DFT results

Ba3(BO3)P (R3m, rhombohedral)
functional: r2SCAN+rVV10
energy of formation: -2.5 eV per atom

SrZnOS (P63mc)
functional: r2SCAN+rVV10
energy of formation: -2.1 eV per atom

LiY2Al3 (P63/mmc, hexagonal)
functional: DFT-r2SCAN
energy of formation: -0.4 eV per atom

CrTi2O6 (C2/m, monoclinic)
functional: r2SCAN+U+rVV10
energy of formation: -2.8 eV per atom

Cu2ZnTcO6 (P1, triclinic)
functional: DFT-r2SCAN
energy of formation: -1.1 eV per atom

Tl5BiO4 (P1, triclinic)
functional: DFT-r2SCAN
energy of formation: -0.8 eV per atom

CrNbO4 (I41md)
functional: DFT-PBE
energy of formation: -2.4 eV per atom

Cr3VO6 (R3, rhombohedral)
functional: DFT-PBE
energy of formation: -2.0 eV per atom